{"compound": "initially bare ZrN(100), after adsorbing 19.1 O per nm²", "system": "0.84 nm² cell", "method": "r2SCAN+rVV10", "remark": "a rebuilt layer, which a real surface needn't reach; from a provisional projection; the slab may be too thin", "initial mean ICOHP of intact Zr–N backbonds, surface Zr later bonded to 1 added O [eV]": -3.19, "mean ICOHP of the intact Zr–N back bonds after modification, for surface Zr bonded to 1 added O [eV]": -3.52}
{"compound": "GaN(10-10) with one OH on each top Ga and one H on each top N, after adsorption of 8.1 HF per nm²", "system": "lateral cell area of 0.99 nm²", "method": "r2SCAN+rVV10", "remark": "a rebuilt layer, which a real surface needn't reach; from a provisional projection", "initial mean ICOHP of intact Ga–N backbonds, surface Ga later bonded to 1 added F [eV]": -5.52, "mean ICOHP of the intact Ga–N back bonds after modification, for surface Ga bonded to 1 added F [eV]": -5.76}
{"compound": "bare TaN(100) in the cubic structure following hydrogen adsorption, 7.8 × 10¹⁴ cm⁻² H added", "system": "lateral cell area of 0.77 nm²", "method": "r2SCAN+rVV10", "remark": "a rebuilt layer, which a real surface needn't reach; from a provisional projection; r2SCAN+rVV10's magnetism here may be an artefact; the starting surface has a lower form", "mean pre-modification ICOHP of the unbroken back bonds to N for a lifted surface Ta atom that binds 3 added H [eV]": -2.75, "ICOHP on the modified surface averaged over the intact backbonds to N neighbors of a raised surface Ta bearing 3 added H [eV]": -4.34}
{"compound": "β-Si3N4(0001) with 6.0 OH and 6.0 NH per nm², after adsorbing 5.3 HF per nm²", "system": "lateral cell area of 1.50 nm²", "method": "r2SCAN+rVV10", "remark": "a rebuilt layer, which a real surface needn't reach; from a provisional projection; the starting surface has a lower form", "mean pre-modification ICOHP of the unbroken back bonds to N for a lifted surface Si atom that binds 2 added F [eV]": -8.42, "ICOHP on the modified surface averaged over the intact backbonds to N neighbors of a raised surface Si bearing 2 added F [eV]": -9.01}